r2SCAN meta-GGA gives RhSn/β-Ga2O3(001) a specific interfacial energy of 1.64 J m⁻².
r2SCAN meta-GGA predicts that Sn/AlGaN2(000-1) has a specific interfacial energy of 1.53 J m⁻².
r2SCAN meta-GGA predicts that WSi2 on diamond(111) has a specific interfacial energy of 3.65 J m⁻².
r2SCAN meta-GGA gives HfGe on SiGe(110) a specific interfacial energy of 1.19 J m⁻².